{"compound": "heavily thallium-doped β-Ga2O3 (C2/m) with dopants occupying 4.17% of the gallium sites (1.6×10²¹ atoms/cm³)", "system": "periodically repeated neutral dopants, site with 6 O neighbors and point symmetry m, r2SCAN lattice constants of the pristine host, no SOC", "method": "TASK on r2SCAN geometries", "remark": "not checked against measurements", "E_v(doped) − E_v(undoped) for the lowest sublevel of the split edge [eV]": -0.162, "spectral weight w of the lowest-lying state split from the VB edge [%]": 19, "doping-induced shift of the second-lowest VBM-derived level [eV]": 0.026, "spectral weight w of the second-lowest-lying state split from the VB edge [%]": 72}
{"compound": "tin-doped 4H-SiC (P6_3mc) containing 1.3×10²¹ cm⁻³ of substitutional Sn_C (2.78% of that sublattice)", "system": "charge-neutral periodic doping, hexagonal site bonded to 4 silicon atoms, cell fixed to the undoped r2SCAN lattice, dopant site symmetry 3m, no spin-orbit interaction", "method": "HSE06 on r2SCAN geometries", "remark": "not checked against measurements; another form is close in energy, and other methods may prefer it; the valence band edge is ill-defined", "E_v(doped) − E_v(undoped) for the lowest sublevel of the split edge [eV]": -0.224, "spectral weight w of the lowest-lying state split from the VB edge [%]": 76, "doping-induced shift of the second-lowest VBM-derived level [eV]": 1.407, "spectral weight w of the second-lowest-lying state split from the VB edge [%]": 17}
{"compound": "bulk SiGe (F-43m) in which 3.12% of the germanium sites are occupied by thallium (impurity density 7.3×10²⁰ cm⁻³)", "system": "ordered alloy, neutral dopants in a periodic supercell, undoped r2SCAN lattice parameters, without SOC", "method": "HSE06 on r2SCAN geometries", "remark": "not checked against measurements", "E_v(doped) − E_v(undoped) for the lowest sublevel of the split edge [eV]": -0.786, "spectral weight w of the lowest-lying state split from the VB edge [%]": 11, "doping-induced shift of the second-lowest VBM-derived level [eV]": 0.211, "spectral weight w of the second-lowest-lying state split from the VB edge [%]": 87}
{"compound": "3C-SiC (F-43m) with Bi on 6.25% of the C sites (3.0×10²¹ cm⁻³)", "system": "periodic array of neutral dopants, at the undoped r2SCAN lattice, no spin-orbit coupling", "method": "TASK on r2SCAN geometries", "remark": "not checked against measurements; the valence band edge is ill-defined", "E_v(doped) − E_v(undoped) for the lowest sublevel of the split edge [eV]": -0.753, "spectral weight w of the lowest-lying state split from the VB edge [%]": 48, "doping-induced shift of the second-lowest VBM-derived level [eV]": 0.917, "spectral weight w of the second-lowest-lying state split from the VB edge [%]": 46}